Simulation summary

A free-standing 2D crystal of orthorhombic CoC₄N₂H₄Cl₂ (Cmmm) (1-layer-thick film) was studied in PBEsol+SOC (remark: doubtful: differences from other cells or methods may come from unequal k-meshes, smearings or other settings), where its largest orbital moment on one atom, in size equals 0.131 μB. Within PBEsol+U+SOC, a Br dopant on a Cl site (Br_Cl) (6-fold site) in Li₆FeCl₈ Suzuki phase (x_Br = 12.5%) (remark: doubtful: the run may have ended in a false, metastable or unconverged electronic or spin state) is found to have a largest orbital moment on one atom, in size of 0.572 μB. A (101̄0) slab of hexagonal cesium nickel iodide (CsNiI₃) (P6₃/mmc) (thickness t = 6.8 Å) was studied in LDA+U+SOC (remark: not the ground state; doubtful: the cells may be in different spin or electronic states, so their differences needn't come from the stated change), where its largest orbital moment on one atom, in size equals 0.088 μB. Within PBEsol+SOC, orthorhombic CoCuC₈N₁₂ (Cmmm) (remark: not the ground state) is found to have a largest orbital moment on one atom, in size of 0.091 μB. A Ga dopant on a Fe site (Ga_Fe) (next to 8 Fe) in cubic triiron aluminide (Fm3̄m) (x_Ga = 16.7%) was studied in PBEsol+SOC, where its largest orbital moment on one atom, in size equals 0.053 μB.